Within r2SCAN on r2SCAN+rVV10 geometries, a surface O atom (bonded to 2 Si; 2.6 Å below the surface's top heavy atom; one of 10 alike) of α-quartz SiO2(10-10) with 7.6 vicinal silanols per nm² is found to have a Q$_{Bader}$ of O (ground state) of -1.62 e, an O Bader charge (core-hole state, incl. hole charge) of -0.90 e and a CLS_max − CLS_min for O 1s over like atoms (initial state) of 0.13 eV.